| crystal | space group | system | method | remark | result |
|---|---|---|---|---|---|
| GaAl7N8 | Cm | interstitial Mg, an ordered alloy, with the pure elements as reservoirs | r2SCAN with HSE06 band edges | a lower state may be missing; not checked against measurements | formation energy ΔEf with the Fermi level at the center of the bandgap 4.18 eV; most stable charge state with the Fermi level at midgap 2 e |
| hexagonal GaN | - | Ag dopant on a Ga site, charge state -2 | r2SCAN + T-matrix | not checked against measurements; the defect's scattering is probably a little low; a weak resonance can come from the cell's size | resonant frequency of phonon–defect scattering 2.1 THz |
| amorphous phase of Si4O5N2 | - | one Kr atom, lowest-energy interstitial site of one cell, centre 2.68 Å from the nearest pristine host atom, shortest contact with the host Kr···O 2.88 Å | r2SCAN+rVV10 | not checked against measurements; a learned potential made the glass | dissolution energy (referenced to the free gas, negative if favorable) 0.13 eV; zero-point energy correction to the solution energy 0.02 eV |
| amorphous oxide of In and Ga in the atomic ratio 1:1 | - | Ga atom (with a share of the trapped electrons; neighbours O at 1.84 and 1.86 Å; nearest metal In at 2.76 Å; 2.09 Å from the defect) at an O vacancy holding one H (charge -1; as H on metal; the missing O was bonded to 1 In and 2 Ga; nearest metals Ga at 1.9 Å, Ga at 2.1 Å, In at 2.2 Å, In at 3.5 Å and Ga at 3.7 Å) | r2SCAN | such values missed their lab check; a learned potential made the glass; metals trap two of the electrons, and in HSE06 such forms are almost never as stable as charge +1 | ⁷¹Ga quadrupolar coupling constant C_Q 52.8 MHz; EFG asymmetry parameter η 0.31 |
| amorphous Si3N4 with 4.3 NH2 and 4.3 NH per nm² | - | reaction [C2H3O2]* + Mo(MeCp)(CO)2(NO) → [C2H3O2]Mo(MeCp)(CO)(NO)* + CO (Mo(MeCp)(CO)2(NO) = dicarbonyl(methylcyclopentadienyl)(nitrosyl)molybdenum) at a full inhibitor layer of acetic acid (bound by AcOH + NH2* → C2H3O2* + NH3; 4.3 per nm²), 1.16 nm² cell, gas at 10 Pa | transition-state theory on HSE06-D3(BJ)//r2SCAN+rVV10 | not checked against measurements; an unconfirmed saddle; its edge-sharing tetrahedra may be unusually reactive; one patch of a glass that a learned potential made; the slab has a lower form; with estimated vibrations | activation energy of the reaction from the adsorbed state, from the local Arrhenius slope at 250 °C 2.02 eV; log10 of the surface reaction rate constant relative to the adsorbed state, k in s⁻¹, T = 250 °C -7.1; log kb (base 10, backward reaction, s⁻¹) at 250 °C 5.8; log10 of the reactive sticking probability at 250 °C -17.7 |
| bond scission of adsorbed SiH3N(CH3)2 that gives N(CH3)2* and SiH3* on the Si-terminated (10-12) surface of NbSi2 | - | - | r2SCAN+rVV10//rev-vdW-DF2 | not checked against measurements | surface reaction energy ΔE, each adsorbate in its own cell -0.30 eV |
| w-GaN:Lu with Lu at 41.7% of cation sites | - | no applied stress, one SQS realization with cell contents Ga28Lu20N48 | r2SCAN | the same calculation in HSE06 missed its lab check | calculated electronic band gap (counting any defect levels) 2.41 eV |
| rock-salt TiN | Fm-3m | Vac_{Ti}-mediated Cu_{Ti} diffusion, path: the lowest for long-range travel | r2SCAN | not checked against measurements | activation barrier for hopping 2.90 eV |
| C dangling bond (backed by three Si) near the interface of nitrided SiO2 on 4H-SiC(11-20) | - | d = 0.8 Å into 4H-SiC from interface 1 | HISS | one site in one model; the same calculation in HSE06 failed its lab check | trap energy ET − EV for the 0/-1 transition, with EV of 4H-SiC 2.06 eV |
| isolated neutral B–Tl atom pair | - | lowest-energy state found, with respect to the isolated atoms | scalar-relativistic CCSD(T) | not checked against measurements | potential energy of interaction with the atoms 0.2 Å apart 6431.5 eV; potential energy of interaction with the atoms 0.3 Å apart 2633.2 eV; potential energy of interaction with the atoms 0.35 Å apart 1792.2 eV; potential energy of interaction with the atoms 0.4 Å apart 1256.9 eV; potential energy of interaction with the atoms 0.45 Å apart 909.6 eV; potential energy of interaction with the atoms 0.5 Å apart 677.0 eV |
| vapor-phase conversion of IrF6 and SiH2I2 into IrF5I and SiH2FI by exchange of ligands | - | - | ωB97X-D3(BJ) | - | Ir-I bond length in the first product (bond formed by the reaction) 2.56 angstrom; Ir–I Mayer bond order in the first product (new bond) 0.92; Ir Hirshfeld charge (first product) 0.63 e; r_Si–F (new bond in product 2) 1.60 angstrom; Mayer bond index for the Si-F bond formed in the second product 1.11; Hirshfeld charge on Si in the second product 0.39 e |
| α-SnO | - | Sc dopant on a Sn site | DD-RSH-CAM | a further charge may be stable; this method missed its lab check | highest stable charge q 1 e; lowest thermodynamically stable charge state 0.00 e |